Computed values

When potassium hexafluoroarsenate(010) surface [C2/m] (7.7 Å thick layer) is calculated with r²SCAN+D4, the surface energy per unit area is 0.14 J/m^2. When WTi$_{5}$Ge$_{2}$Si$_{2}$(100) surface [Cmmm] (7.1 Å thick layer) is calculated with PBEsol, the surface energy per unit area is 1.97 J/m^2. We ran r²SCAN+SOC on Bi$_{8}$Pd$_{3}$Pt(0001) surface [R-3] (7.8 Å thick layer) (remark: doubtful: it includes the strain energy of another functional's geometry) and found that its surface energy per unit area is 0.73 J/m^2. We ran r²SCAN on the (110) surface of Ni3In4 [C2/m] (7.8 Å film) and found that its surface energy per unit area is 1.14 J/m^2. When Zn$_{2}$Ca$_{2}$Sr(100) surface [I4/mmm] (7.4 Å thick layer) is calculated with PBEsol, the surface energy per unit area is 0.51 J/m^2. We ran r²SCAN on beryllium diphosphide(001) surface [P4$_{1}$2$_{1}$2] (4.2 Å thick layer) and found that its surface energy per unit area is 0.82 J/m^2. When AgBaSi(11-20) surface [P6$_{3}$/mmc] (6.6 Å thick layer) is calculated with MS0 (remark: doubtful: it includes the strain energy of another functional's geometry), the surface energy per unit area is 0.74 J/m^2. When SnRh$_{2}$Ti(100) surface [I4/mmm] (8.2 Å thick layer) is calculated with HSE06 (remark: doubtful: it includes the strain energy of another functional's geometry), the surface energy per unit area is 2.13 J/m^2. When Zn$_{3}$Hg$_{2}$Se$_{3}$Te$_{2}$(11-20) surface [R3m] (6.3 Å thick layer) is calculated with AM05 (remark: doubtful: it includes the strain energy of another functional's geometry), the surface energy per unit area is 0.26 J/m^2. We ran PBEsol on TlAuS$_{2}$(100) surface [P4/mbm] (11.1 Å thick layer) and found that its surface energy per unit area is 0.16 J/m^2. When Ir$_{2}$LaMg$_{4}$(100) surface [P4$_{2}$/mnm] (4.2 Å thick layer) is calculated with vdW-DF-C09 (remark: doubtful: it includes the strain energy of another functional's geometry), the surface energy per unit area is 1.55 J/m^2. We ran PBEsol on Pd$_{3}$Ti(100) surface [I4/mmm] (3.9 Å thick layer) and found that its surface energy per unit area is 2.10 J/m^2. When Sn$_{2}$PdMg$_{2}$(001) surface [I4$_{1}$/amd] (9.8 Å thick layer) is calculated with r²SCAN+D3(BJ)-ATM, the surface energy per unit area is 0.91 J/m^2. When Sc$_{5}$PSe$_{4}$(100) surface [I4/m] (8.5 Å thick layer) is calculated with PET-OMAD-S (machine-learned potential), the surface energy per unit area is 0.95 J/m^2. We ran r²SCAN on the (100) surface of YZnGa3 [I4mm] (10.4 Å film) and found that its surface energy per unit area is 0.81 J/m^2. When Ni$_{2}$PdCo(11-20) surface [R3m] (3.8 Å thick layer) is calculated with HSE06 (remark: doubtful: it includes the strain energy of another functional's geometry), the surface energy per unit area is 1.44 J/m^2. We ran MS1 on the (11-20) surface of Ba6NiAu [P-31c] (7.7 Å film) (remark: doubtful: it includes the strain energy of another functional's geometry) and found that its surface energy per unit area is 0.41 J/m^2. We ran MS-B86bl on Ag$_{2}$LaMg(11-20) surface [P6$_{3}$/mmc] (9.6 Å thick layer) (remark: doubtful: it includes the strain energy of another functional's geometry) and found that its surface energy per unit area is 0.85 J/m^2. We ran EAM (force field) on Au$_{2}$Ni(110) surface [I4/mmm] (10.0 Å thick layer) and found that its surface energy per unit area is 1.21 J/m^2. We ran HSE06 on ZnCaBa(010) surface [C2/m] (8.9 Å thick layer) (remark: doubtful: it includes the strain energy of another functional's geometry) and found that its surface energy per unit area is 0.41 J/m^2. We ran r²SCAN on the (101) surface of Sr3Ti2O6 [I4/mmm] (3.8 Å film) and found that its surface energy per unit area is 1.06 J/m^2. We ran vdW-DF3-opt2 on NbTi$_{2}$C$_{2}$N(110) surface [I4mm] (13.0 Å thick layer) (remark: doubtful: it includes the strain energy of another functional's geometry) and found that its surface energy per unit area is 1.78 J/m^2. When MoW$_{2}$Nb$_{2}$(110) surface [Fmm2] (5.2 Å thick layer) is calculated with HSE06 (remark: doubtful: it includes the strain energy of another functional's geometry), the surface energy per unit area is 3.27 J/m^2. When the (311) surface of Li2O [Fm-3m] (18.0 Å film) is calculated with MACE-MPA-0 (machine-learned potential), the surface energy per unit area is 1.35 J/m^2. We ran PBEsol on InWO$_{4}$(010) surface [Cmmm] (3.5 Å thick layer) and found that its surface energy per unit area is 0.72 J/m^2. When In$_{4}$AuPdSr$_{2}$(010) surface [Amm2] (6.8 Å thick layer) is calculated with HSE06 (remark: doubtful: it includes the strain energy of another functional's geometry), the surface energy per unit area is 0.83 J/m^2. We ran HSE06 on antimony oxysulfide(100) surface [Cmc2$_{1}$] (3.9 Å thick layer) and found that its surface energy per unit area is 0.14 J/m^2. When Al$_{4}$Cu$_{2}$Fe(101) surface [I4/mmm] (7.6 Å thick layer) is calculated with r²SCAN+rVV10, the surface energy per unit area is 1.86 J/m^2. We ran LDA on Ni$_{3}$Nb(0001) surface [P6$_{3}$/mmc] (8.5 Å thick layer) (remark: doubtful: it includes the strain energy of another functional's geometry) and found that its surface energy per unit area is 2.49 J/m^2. When AuV$_{4}$AsN$_{2}$(11-20) surface [P-6m2] (7.5 Å thick layer) is calculated with PBEsol, the surface energy per unit area is 2.04 J/m^2. We ran PBEsol on RuBa$_{2}$LiO$_{6}$(110) surface [Fm-3m] (11.3 Å thick layer) (remark: doubtful) and found that its surface energy per unit area is 0.67 J/m^2. We ran PBEsol on GaCoZr$_{2}$(100) surface [P2$_{1}$/m] (10.2 Å thick layer) and found that its surface energy per unit area is 1.53 J/m^2.